[SevenNet-l3i5 (machine-learned potential)] NaLi3Ta4O12 [Im-3]: min. optical phonon freq. at Γ (imag. as negative) = 51.07 cm^-1
[MACE-MPA-0 (machine-learned potential)] MgLa2SiO6 [R-3]: min. optical phonon freq. at Γ (imag. as negative) = 45.86 cm^-1
[DFT-PBEsol] ZrCo2Sb [P63/mmc]: min. optical phonon freq. at Γ (imag. as negative) = 95.89 cm^-1
[PET-OMAD-S (machine-learned potential)] In4B2P3As3 [P3m1]: min. optical phonon freq. at Γ (imag. as negative) = 19.13 cm^-1
[DFT-PBEsol] Cu2SnS2Se [Cmc21]: min. optical phonon freq. at Γ (imag. as negative) = 41.93 cm^-1
[PET-OMat-S (machine-learned potential)] BaCo2O3 [Cmmm]: min. optical phonon freq. at Γ (imag. as negative) = 53.13 cm^-1
[SevenNet-0 (machine-learned potential)] ScTi2NiO6 [R3]: min. optical phonon freq. at Γ (imag. as negative) = 154.4 cm^-1
[DFT-PBEsol] Na3CrH6 [C2/m]: min. optical phonon freq. at Γ (imag. as negative) = 99.62 cm^-1
[r²SCAN+D3(BJ)] Zr3Pt4Sb4 [I-42m]: min. optical phonon freq. at Γ (imag. as negative) = 92.35 cm^-1, ⟨ε∞⟩ = 15.59, zero-frequency electronic refractive index (directional average) = 3.948
[DFT-PBEsol] β-Mn2V2O7 (remark: doubtful: it relaxed to a cell whose proportions differ from the given one's by over 8%): min. optical phonon freq. at Γ (imag. as negative) = 95.43 cm^-1
[DFT-HSE06] VNi2Al [P4/mmm]: min. optical phonon freq. at Γ (imag. as negative) = 160.9 cm^-1
[SevenNet-0 (machine-learned potential)] Sr2YRuO6 [C2/m]: min. optical phonon freq. at Γ (imag. as negative) = 72.50 cm^-1
[SevenNet-l3i5 (machine-learned potential)] Cd5PbS3Se3 [P3m1]: min. optical phonon freq. at Γ (imag. as negative) = 10.71 cm^-1
[rVV10] C3H20Cl2N2O5Pt [P-1], at 0.5 GPa: min. optical phonon freq. at Γ (imag. as negative) = -143.2 cm^-1
[MACE-MPA-0 (machine-learned potential)] Al7AsSb6 [I-4m2]: min. optical phonon freq. at Γ (imag. as negative) = 40.70 cm^-1
[SevenNet-l3i5 (machine-learned potential)] Sc5As4Se [Immm]: min. optical phonon freq. at Γ (imag. as negative) = 79.76 cm^-1
[SevenNet-0 (machine-learned potential)] WZnGa2 [I-4m2]: min. optical phonon freq. at Γ (imag. as negative) = 51.56 cm^-1
[SevenNet-0 (machine-learned potential)] Ba2AuS2Br [R-3m]: min. optical phonon freq. at Γ (imag. as negative) = 20.82 cm^-1
[DFT (LDA)] KTl3I4 [Cmmm]: min. optical phonon freq. at Γ (imag. as negative) = 15.34 cm^-1
[PET-MAD-S 1.6 (machine-learned potential)] Mg2Sc2Hf [I4/mmm]: min. optical phonon freq. at Γ (imag. as negative) = 93.84 cm^-1
[MACE-MPA-0+D3(BJ) (machine-learned potential)] ZnHgSSe [P3m1], -3% biaxial strain in the (10-10) plane: min. optical phonon freq. at Γ (imag. as negative) = 28.19 cm^-1
[MACE-MPA-0 (machine-learned potential)] Hf4VCrN4 [Cm]: min. optical phonon freq. at Γ (imag. as negative) = 90.08 cm^-1
[DFT-PBEsol] ordered Ti2Mo0.5W0.5Ni [P4/mmm]: min. optical phonon freq. at Γ (imag. as negative) = 93.40 cm^-1
[EAM (force field)] Pt3Cu5 [I-4m2]: min. optical phonon freq. at Γ (imag. as negative) = 87.19 cm^-1